crystal  functional  remark  result
SrPd5(0001) deposited on TiS2(0001)  r2SCAN+rVV10  this method failed a lab check: work of separation  ideal work of separation 1.99 J/m²
CuAl2(101) deposited on MgSiN2(100)  r2SCAN+rVV10  this method failed a lab check: work of separation  ideal work of separation 2.01 J/m²
YNi2(100) deposited on K2Se3(010)  r2SCAN+rVV10  this method failed a lab check: work of separation  ideal work of separation 2.74 J/m²
Cu3Al(001) deposited on monoclinic MoO2(010)  r2SCAN+rVV10  -  ideal work of separation 1.55 J/m²; shortest interatomic distance across the interface 1.77 Å; work function difference (Cu3Al minus MoO2) -1.70 eV